Computed values

| Compound | Space group | Case | Method | Remark | Result |
|---|---|---|---|---|---|
| LiSr2CuSb2 | #187 | - | vdW-DF-C09 | - | hole mass (harmonic mean over directions) 0.118 m_e |
| KYRuH6 | F-43m | - | revTPSS | doubtful | hole mass (harmonic mean over directions) 5.813 m_e |
| K2HfCl4Br2 | I4/m | - | HSE06 hybrid DFT | doubtful | hole mass (harmonic mean over directions) 2.026 m_e |
| BaCaSbBr | #166 | - | TPSS | doubtful | hole mass (harmonic mean over directions) 1.744 m_e |
| magnesite (magnesium carbonate) | #167 | under biaxial strain of +0.75% in the (0001) plane | DFT (PBEsol) | - | hole mass (harmonic mean over directions) 2.994 m_e; energy relative to the unstrained cell 0.753 meV/atom; mean in-plane stress, positive in tension 2.080 GPa |
| FrLuTe2 | #194 | - | TASK | - | hole mass (harmonic mean over directions) 0.471 m_e |
| Li2RaPbSe4 | #121 | - | r2SCAN meta-GGA | - | hole mass (harmonic mean over directions) 0.841 m_e |
| Ga3Al2P3Sb2 | #44 | - | mBEEF | - | hole mass (harmonic mean over directions) 0.266 m_e |
| ordered CdS0.2Se0.8 | #82 | - | r2SCAN meta-GGA | - | hole mass (harmonic mean over directions) 0.255 m_e; highest zone-centre vibration of the computed cell 262.1 cm⁻¹ |
| In7P6As | #160 | - | DFT (PBEsol) | doubtful: the gap is so narrow that the bands may be inverted | hole mass (harmonic mean over directions) 0.096 m_e |
| K2Na2Mg3ZnP4 | #42 | - | DFT (PBEsol) | doubtful | hole mass (harmonic mean over directions) 0.691 m_e |
| CsRbIn2O2 | #8 | - | DFT-LDA | - | hole mass (harmonic mean over directions) 0.958 m_e; shear modulus (Hill average) 15.49 GPa; Young's modulus (Hill average) 39.36 GPa; Poisson's ratio (Hill average) 0.270; longitudinal speed of sound in a polycrystal 3.026 km/s |
| SnPtS4 | Imma | - | MGGAC | - | hole mass (harmonic mean over directions) 0.734 m_e |
| HgCd2S2Se | #44 | - | r2SCAN meta-GGA | - | hole mass (harmonic mean over directions) 0.215 m_e; shear modulus (Hill average) 15.42 GPa; Young's modulus (Hill average) 42.45 GPa; Poisson's ratio (Hill average) 0.376; longitudinal speed of sound in a polycrystal 3.635 km/s |
| Mg3Al2O6 | #160 | - | r2SCAN meta-GGA | - | hole mass (harmonic mean over directions) 2.959 m_e |
| Cs2SCl6 | Fm-3m | - | SCAN | - | hole mass (harmonic mean over directions) 2.605 m_e |
| Ti2Pt2SnSi | #115 | - | vdW-DF-C09 | - | hole mass (harmonic mean over directions) 0.750 m_e |
| barium diazide (BaN6) | #70 | - | r2SCAN meta-GGA | doubtful | hole mass (harmonic mean over directions) 4.302 m_e |
| K2I3Br | C2/m | - | HSE06 hybrid DFT | doubtful | hole mass (harmonic mean over directions) 1.072 m_e |
| Bi2As2STe5 | #160 | - | DFT-LDA | - | hole mass (harmonic mean over directions) 0.331 m_e |
| MgBiSbF8 | #8 | - | r2SCAN+D4+SOC | doubtful | hole mass (harmonic mean over directions) 2.289 m_e |
| SrMgPO4F | C2/c | - | DFT (PBEsol) | doubtful | hole mass (harmonic mean over directions) 2.667 m_e |
| TlK2InCl4 | #10 | - | TASK | doubtful | hole mass (harmonic mean over directions) 4.768 m_e |
| Cs2InBiIBr5 | #1 | - | DFT (PBEsol) | - | hole mass (harmonic mean over directions) 0.111 m_e |
| BeCu2Br3Cl | #8 | - | BEEF-vdW | - | hole mass (harmonic mean over directions) 1.746 m_e; energy of mixing from BeCu2Cl4 and BeCu2Br4 in the I-42m structure 2.402 meV/atom |
| Sn2HfSiO8 | #12 | - | DFT (PBEsol) | - | hole mass (harmonic mean over directions) 1.665 m_e; shear modulus (Hill average) 107.4 GPa; Young's modulus (Hill average) 276.3 GPa; Poisson's ratio (Hill average) 0.286; longitudinal speed of sound in a polycrystal 7.069 km/s |
| Na2ThSb2 | P-3m1 | - | mBJ | doubtful | hole mass (harmonic mean over directions) 0.923 m_e |
| La2AlInO6 | #14 | - | r2SCAN+rVV10 | - | hole mass (harmonic mean over directions) 1.415 m_e |
| lithium indium disulfide (LiInS2) | #156 | - | DFT-LDA | - | hole mass (harmonic mean over directions) 0.636 m_e |
| SrHN | #107 | - | WC | - | hole mass (harmonic mean over directions) 0.789 m_e |
| K3Lu3Se2S4 | #12 | - | PBEsol+D3(BJ) | - | hole mass (harmonic mean over directions) 0.456 m_e |
| In5As3S3 | Pmm2 | - | HSE12 | - | hole mass (harmonic mean over directions) 0.223 m_e |